First-principles data

DFT-PBEsol predicts that ordered Hg₀.₂₅Mg₀.₇₅S₀.₇₅Se₀.₂₅ (R3m, rhombohedral) (remark: doubtful) has a static dielectric constant of 9. DFT-PBEsol gives Mg₄GeS₅ (I4, tetragonal) a static dielectric constant of 61. DFT-PBEsol gives ordered Si₀.₂₅Sn₀.₂₅Ge₀.₅O₂ (Imm2, orthorhombic) a static dielectric constant of 16. r²SCAN+D4 gives SrMgC₂O₆ (R3̄, rhombohedral) a static dielectric constant of 9. DFT (r2SCAN) predicts that ordered Na₀.₅Li₀.₅NbO₃ (R3, rhombohedral) has a static dielectric constant of 19. DFT (r2SCAN) gives CaPb₂Br₅Cl (Cm, monoclinic) a static dielectric constant of 13. SG4 gives ordered Cd₀.₂₅Mg₀.₇₅S (Pmm2, orthorhombic) a static dielectric constant of 7. DFT-PBEsol gives Li12SbAs3 (Pm-3m) (remark: doubtful) a static dielectric constant of 22. DFT-PBEsol predicts that In₂ScAlO₆ (R3̄, rhombohedral) has a static dielectric constant of 19. DFT (r2SCAN) gives ZnB₂GeO₆ (R3̄, rhombohedral) a static dielectric constant of 10. DFT-PBEsol gives CsZnScF₆ (P312, trigonal) a static dielectric constant of 6. DFT-PBEsol gives MgAgAsO₄ (Cmcm, orthorhombic) a static dielectric constant of 12. DFT (r2SCAN) predicts that Ra2AsI (R-3m) has a static dielectric constant of 12. DFT-PBEsol predicts that BeHgZn₂S₄ (R3m, rhombohedral) (+1.5% [11̄00] uniaxial strain, lateral dimensions fixed) (remark: doubtful) has a static dielectric constant of 11. DFT-PBEsol gives ordered Sr₀.₅Ca₀.₅O (R3̄m, rhombohedral) a static dielectric constant of 18. DFT-PBEsol predicts that LiZn2GaS4 (I-42m) has a static dielectric constant of 8. DFT-PBEsol gives ordered CaIn₁.₅Ga₀.₅Te₄ (Pm, monoclinic) (remark: doubtful) a static dielectric constant of 19. DFT (r2SCAN) predicts that CaPdAs₂O₆ (R3, rhombohedral) has a static dielectric constant of 8. DFT-PBEsol predicts that ordered NaCl₀.₅Br₀.₅ (R3̄m, rhombohedral) has a static dielectric constant of 6. DFT-PBEsol predicts that KRhTe₂ (R3̄m, rhombohedral) (remark: doubtful) has a static dielectric constant of 19. DFT-PBEsol gives SnC (P4₂/mnm, tetragonal) (-0.5% [001] uniaxial strain) (remark: doubtful) a static dielectric constant of 13. DFT-PBEsol gives BaPbBO₃Br (P3, trigonal) a static dielectric constant of 10. DFT-PBEsol gives K2ScTlI6 (R3) a static dielectric constant of 10. DFT (r2SCAN) predicts that Li₃TaSSe₃ (R3m, rhombohedral) has a static dielectric constant of 4.